Computed values

Ga silicate Ga-O scission by OH⁻ (Ga(OH)2(H2O)-OSi(OH)3 cluster, aqueous phase), hydrolysis in 1 M etchant with 3 extra explicit solvent waters
functional: ωB97M-V/C-PCM//B3LYP-D4
remark: this method missed its lab check; the change with temperature is unreliable; the metal has fewer neighbors than in many solids, so may react far more easily than its film; the metal may hold too few waters; ωB97M-V's barriers on metals are below measured ones; forms with a further bridge, which can be much lower, were left out
log10 of the Eyring rate per bond in s⁻¹ (80 °C, 1 mol/L of etchant): 3.3

CCHCHCC/Ru(0001)
functional: r²SCAN+rVV10//rev-vdW-DF2
remark: the same calculation in rev-vdW-DF2 missed its lab check
formation energy (against CH4(g) and H2(g)): 5.63 eV